Simulation summary

Compound	Functional	Remark	log10(k_des/s⁻¹) at 200 °C	log10(k_des/s⁻¹) at 300 °C	log10(k_des/s⁻¹) at 400 °C
CO on Si-terminated C54-TiSi2(111)	detailed balance with unit sticking on RPBE//rev-vdW-DF2	the same calculation in rev-vdW-DF2 missed its lab check on binding energies	6.9	8.4	9.5